[RPBE-D3//r2SCAN+rVV10] tBuOH adsorbed on amorphous Al2O3 with 7.2 OH per nm², not dissociated, surface concentration 0.90E14 cm-2 (remark: not checked against measurements; one small patch, and a learned potential made the glass; the surface is metastable, as it has a lower form): adsorbate binding energy Eb (more negative = stronger binding) = -1.01 eV
[rev-vdW-DF2//r2SCAN+rVV10] N2-adsorbed α-cristobalite SiO2 (101) surface, 4.9 single silanol groups/nm², not dissociated, surface concentration 0.61E14 cm-2 (remark: the same calculation in r2SCAN+rVV10 missed its lab check): adsorbate binding energy Eb (more negative = stronger binding) = -0.14 eV
[RPA+rSE@PBEsol//r2SCAN+rVV10] SiH2Cl2/Si(100)-p(2×2), clean surface with buckled dimers, not dissociated, surface concentration 0.85E14 cm-2 (remark: not checked against measurements; at best metastable, as a reacted form is lower in r2SCAN+rVV10): adsorbate binding energy Eb (more negative = stronger binding) = -0.43 eV
[rev-vdW-DF2//r2SCAN+rVV10] tBuNH2 adsorbed on fluorinated monoclinic HfO2(-111), with 18.3 F per nm², not dissociated, surface concentration 0.76E14 cm-2 (remark: not checked against measurements; the surface is metastable, as it has a lower form; a bond of the surface opens): adsorbate binding energy Eb (more negative = stronger binding) = -1.26 eV